First-principles data

* a single Cu adatom at a close-packed step of Rh(100): transition-state theory on r2SCAN+rVV10 with PBEsol's prefactor (remark: this method missed its lab check on barriers; the program warned about an electronic state; the slab's magnetism may be an artefact) hopping rate per path along the step edge, at its foot, at 25 °C 6200 s⁻¹, hopping rate per path along the step edge, at its foot, at 100 °C 380000 s⁻¹, hopping rate per path along the step edge, at its foot, at 250 °C 4.2e+07 s⁻¹, hopping rate per path along the step edge, at its foot, at 400 °C 5.6e+08 s⁻¹
* single Cu adatom at an In-substituted B-type step of Cu(111), with every second edge atom replaced by In: transition-state theory on RPBE with r2SCAN+rVV10's prefactor (remark: the same calculation in r2SCAN+rVV10 missed its lab check on barriers; the adatom is metastable, as it's lower once it enters or rearranges the surface; the added element's arrangement is assumed) hopping rate per path along the step edge, at its foot, at 25 °C 1.6e+07 s⁻¹, hopping rate per path along the step edge, at its foot, at 100 °C 1.8e+08 s⁻¹, hopping rate per path along the step edge, at its foot, at 250 °C 2.9e+09 s⁻¹, hopping rate per path along the step edge, at its foot, at 400 °C 1.4e+10 s⁻¹